DFT results

Compound; Space group; System; Method; Remark; WF [eV]
SrCu2AsSb(100); P4/nmm; t_film = 6.6 Å; DFT (r2SCAN); -; 4.1
TiZnBi; -; (001) slab, t_film ≈ 14 Å, surface ∥ parent {001}_tet, Sn replacing the outermost Bi; DFT (PBEsol); -; 4.3
BaLa2Pt(11-20); R-3m; t_film = 6.3 Å; HISS; -; 2.7
Y4ZnAl3; P4/mmm; (110) surface, 5.0 Å film; hybrid DFT (HSE06); -; 3.1
MnFe2Ga(010); Immm; t_film = 10.0 Å; hybrid DFT (HSE06); -; 4.2
Ti2N; P-31m; (11-20) surface, 10.2 Å film; HISS; -; 3.0
Hf4Se(100); I-42d; t_film = 4.1 Å; DFT (r2SCAN); -; 3.1
WIrRh; -; (010) slab, approximately 9 Å thick, indexed in the unit cell of the ordered structure; DFT (PBEsol); -; 5.2
Pd7CuP2; I4/mmm; (100) surface, 3.9 Å film; hybrid DFT (HSE06); doubtful; 4.7
YZrBi(100); I4/mmm; t_film = 4.3 Å; r²SCAN+SOC; -; 3.5
RuRh2; I4/mmm; (001) surface, 5.7 Å film; hybrid DFT (HSE06); -; 4.5
Rh2NiAl(110); Fm-3m; t_film = 4.2 Å; DFT (PBEsol); -; 4.9
MgSn5; P-62m; (10-10) surface, 4.9 Å film; DFT (PBEsol); -; 4.2
Y4PtIn3; P4/mmm; (110) surface, 10.0 Å film; DFT (PBEsol); -; 3.5
TiNiAl2; -; (001) slab, roughly 12 angstroms thick, using the ordered phase's crystallographic axes, outermost aluminum atoms replaced by silver; optB86b-vdW; -; 4.4
Ti3Pt2PdZn2Al(010); Amm2; t_film = 6.4 Å; r²SCAN+SOC; -; 4.4